Computed values

Crystal	Space group	Case	Method	Remark	Result
monoclinic Mg8In3	C2/m	-	mBEEF	-	DOS within ~0.4 eV of EF 0.399 states/eV per atom
rhombohedral Ca4Y3ScTe8	R-3m	neutral Sc interstitial, supercell of 32 atoms	DFT (PBEsol)	-	DOS within ~0.4 eV of EF 0.514 states/eV per atom
Mg5La2Y	C2/m	-	DFT (PBEsol)	-	DOS within ~0.4 eV of EF 0.870 states/eV per atom
tetragonal Sr2CaInN	P4/mmm	Pb on the Sr site, 1 in every 16 substituted	HSE06 hybrid DFT	-	DOS within ~0.4 eV of EF 0.615 states/eV per atom
hexagonal Ca2VIr3	P63/mmc	neutral Ca vacancy defect, supercell of 36 atoms	HSE03	-	DOS within ~0.4 eV of EF 0.598 states/eV per atom
tetragonal Ba2S	P4/nmm	neutral Ba vacancy defect (13-fold site), supercell of 24 atoms	DFT-LDA	-	DOS within ~0.4 eV of EF 0.650 states/eV per atom
Zr2V3Pt	P63/mmc	-	r2SCAN meta-GGA	-	DOS within ~0.4 eV of EF 0.919 states/eV per atom
trigonal NiCu2Zn3	P-3m1	-	HSE06 hybrid DFT	-	DOS within ~0.4 eV of EF 0.258 states/eV per atom
monoclinic V4SO7	Cm	dopants on mutually distant sites	DFT (PBEsol)	-	DOS within ~0.4 eV of EF 0.471 states/eV per atom; spin polarization around the Fermi energy 61.15 %; net spin magnetisation per cell 5.99 μB; largest single-site spin moment (m_max) 1.014 μB
Ti2Fe3Ge2	R3m	-	DFT (PBEsol)	-	DOS within ~0.4 eV of EF 0.885 states/eV per atom; spin polarization around the Fermi energy -46.69 %; largest single-site spin moment (m_max) 1.091 μB
hexagonal SrCaPd4In2	P-6m2	neutral Ca-on-Sr antisite defect, supercell of 32 atoms	DFT (PBEsol)	-	DOS within ~0.4 eV of EF 0.464 states/eV per atom
monoclinic Ta4Nb2C5	C2/m	-	r2SCAN meta-GGA	-	DOS within ~0.4 eV of EF 0.332 states/eV per atom
triclinic Nb4Ru5Ir	P-1	-	r2SCAN meta-GGA	-	DOS within ~0.4 eV of EF 0.636 states/eV per atom
monoclinic Ge4Si11C	Cm	neutral Si vacancy defect (site 4 of 11), supercell of 32 atoms	DFT (PBEsol)	-	DOS within ~0.4 eV of EF 0.171 states/eV per atom
orthorhombic WP2	Cmc21	Ag on the W site, 25% Ag substitution	DFT (PBEsol)	doubtful: the average over energy may be far from the value at the Fermi level itself, and can even change the other way	DOS within ~0.4 eV of EF 0.288 states/eV per atom
Ni3Ti-type TiPt3	-	Mg on the Ti site (site 2 of 2), 1 in every 12 substituted	DFT (PBEsol)	-	DOS within ~0.4 eV of EF 0.481 states/eV per atom
Rb2LiVF6	Fm-3m	Ni substituting for V, 1 in 4	MS-PBEl	doubtful: the average over energy may be far from the value at the Fermi level itself, and can even change the other way	DOS within ~0.4 eV of EF 0.219 states/eV per atom
CuAl2-type Fe2B	-	Ga on the Fe site, 1 in every 16 substituted	HISS	-	DOS within ~0.4 eV of EF 0.225 states/eV per atom; spin polarization around the Fermi energy -5.64 %; net spin magnetisation per cell 39.59 μB; largest single-site spin moment (m_max) 2.986 μB
Y3Au2Al3	P31m	-	HSE06 hybrid DFT	-	DOS within ~0.4 eV of EF 0.475 states/eV per atom
Ta5Nb3C8	R-3m	O substituting for C (site 1 of 4), 4.17% O	DFT (PBEsol)	-	DOS within ~0.4 eV of EF 0.326 states/eV per atom
tetragonal Nb2MoRu	P4/mmm	neutral Nb-on-Ru antisite defect, supercell of 32 atoms	DFT (PBEsol)	-	DOS within ~0.4 eV of EF 0.551 states/eV per atom
La2Ir2Ni	C2/m	Ag substituting for Ir, 1 in 12	BEEF-vdW	-	DOS within ~0.4 eV of EF 0.705 states/eV per atom
triclinic Au6Cu3Ga2	P-1	neutral Au vacancy defect (next to 6 Au, 4 Cu and 2 Ga), supercell of 33 atoms	MS-B86bl	-	DOS within ~0.4 eV of EF 0.297 states/eV per atom
Ca2Ag4ZnGa3	P-4m2	-	r2SCAN+D4	-	DOS within ~0.4 eV of EF 0.436 states/eV per atom